Computed values

Q: What does GGA-PBEsol give for Zr4Ir3PtGa2Al2 [Imm2, No. 44] (remark: doubtful: the cell and its end members may not have kept one structure)?
A: The excess enthalpy over a mechanical mixture of P-6m2 Zr2Pt2GaAl and P-6m2 Zr2Ir2GaAl is -7.321 meV/atom.

Task: estimate the SOGGA result for Zr2IrPtGaAl [Amm2, No. 38] (remark: doubtful: it includes the strain energy of another functional's geometry).
Answer: excess enthalpy over a mechanical mixture of P-6m2 Zr2Pt2GaAl and P-6m2 Zr2Ir2GaAl 7.030 meV/atom